Calculated properties

Q: What does hybrid DFT (HSE06) give for the Sc(Hf)–V(O) center in m-hafnium oxide (charge +2, spin 1/2, on the O site with 3 Hf at a mean 2.08 Å, about C1 symmetry, nucleus: Hf with 7 O at 2.03 to 2.23 Å, 2.19 Å from the atom with the most spin) (remark: the isotropic part lacks core polarization)?
A: The Hf-177 isotropic HFCC is -12.5 MHz and the ¹⁷⁷Hf anisotropic hyperfine parameter b (A∥ = a + 2b) is -0.36 MHz.

Q: What does PBEsol on HSE06 geometries give for Ta(Hf) in ordered Hf0.5Zr0.5O2 [Pc] (polar orthorhombic phase, Hf and Zr in alternate (001) planes, charge -1, spin 1, about C1 symmetry, nucleus: Hf with 7 O at 2.05 to 2.22 Å, 3.48 Å from the atom with the most spin) (remark: hardly checked against measurements for such a metal; the isotropic part lacks core polarization)?
A: The Hf-177 isotropic HFCC is 11.1 MHz and the ¹⁷⁷Hf anisotropic hyperfine parameter b (A∥ = a + 2b) is -0.33 MHz.